DFT results

According to EAM (force field), CuFe2Zr3 (space group P4/mmm) has a K_0 of 132 GPa.
At the DFT-PBEsol level, Hf2SiGe (space group P4/mmm) shows a K_0 of 127 GPa.
According to PET-OMat-S+D3(BJ) (machine-learned potential), VBaF6 (space group R-3) (remark: doubtful: the cell is unstable against strain in DFT) has a K_0 of 44 GPa.
According to r²SCAN+D3(BJ), SnReS4 (space group Cm) has a K_0 of 49 GPa.
At the EAM (force field) level, PtPd2Ni4 (space group R3m) shows a K_0 of 162 GPa.
At the MACE-MPA-0 (machine-learned potential) level, Y2NiN2 (space group I4/mmm) shows a K_0 of 147 GPa.
According to MACE-MPA-0 (machine-learned potential), NiCs2H4 (space group I4/mmm) has a K_0 of 18 GPa.
At the PET-OMat-S+D3(BJ) (machine-learned potential) level, PbIn2HgI2Cl2 (space group Cm) shows a K_0 of 15 GPa.
According to DFT-PBEsol, MgHg4STe4 (space group Imm2) has a K_0 of 43 GPa.
According to DFT-PBEsol, Hg2Mg3Se5 (space group I-4m2) has a K_0 of 49 GPa.
According to MACE-MPA-0 (machine-learned potential), Al8LaCa3 (space group R3m) has a K_0 of 60 GPa.
At the HISS level, Tl2Li4ICl5 (space group I-42m) shows a K_0 of 21 GPa.
According to DFT-PBEsol, Al2Cu2S3Te (space group C2) has a K_0 of 80 GPa.
At the DFT-PBEsol level, Mo2MgSi2 (space group P4/mbm) shows a K_0 of 183 GPa.
At the SevenNet-0 (machine-learned potential) level, Zn6AuPd3Ni2 (space group I4mm) (remark: doubtful: it relaxed to a cell whose proportions differ from the given one's by over 8%) shows a K_0 of 131 GPa.
At the SevenNet-l3i5 (machine-learned potential) level, AgK2Cs3Sb2 (space group R-3m) shows a K_0 of 10 GPa.